Simulation summary

[PBEsol] ZnIn2S2Se2 (space group P1, No. 1): transverse speed of sound in a polycrystal = 1.984 km/s, elastic Debye temperature = 224.9 K
[B3LYP] ordered Ga0.75Al0.25P0.5Sb0.5 (space group Cmm2, No. 35): transverse speed of sound in a polycrystal = 3.081 km/s, elastic Debye temperature = 344.6 K
[PET-OMat-S (machine-learned potential)] MgBeSn2P2As2 (space group P1, No. 1): transverse speed of sound in a polycrystal = 2.802 km/s, elastic Debye temperature = 321.3 K
[PBEsol] intermetallic Ti4CoAg (space group P4/mmm, No. 123): transverse speed of sound in a polycrystal = 3.106 km/s, elastic Debye temperature = 416.9 K
[PBEsol] MgGeSbAsO8 (space group Cm, No. 8): transverse speed of sound in a polycrystal = 2.964 km/s, elastic Debye temperature = 429.0 K
[PBEsol] CsRbBr4 (space group C2/m): transverse speed of sound in a polycrystal = 0.951 km/s, elastic Debye temperature = 91.49 K
[r2SCAN] BaNa2HfSe3S (space group Cm, No. 8): transverse speed of sound in a polycrystal = 1.532 km/s, elastic Debye temperature = 168.0 K
[PET-OMAD-S (machine-learned potential)] Cd6S4TeSe (space group Cm, No. 8): transverse speed of sound in a polycrystal = 1.739 km/s, elastic Debye temperature = 195.3 K